Computed values

formula  case  theory  remark  shortest F(adsorbate)–Ga(surface) bond length [angstrom]  longest F–Ga bond length to the surface [angstrom]  height above the topmost non-hydrogen atom of the adsorbate-free surface [angstrom]
bare GaN(10-10) surface  F atom (bonded to 2 Ga of the surface) of reacted NF3 (split into N2 (with N from the slab, on Ga) and 3 × F (on Ga)), coverage = 1.01/nm2  r2SCAN+rVV10  other products may be lower  1.93  1.94  -0.2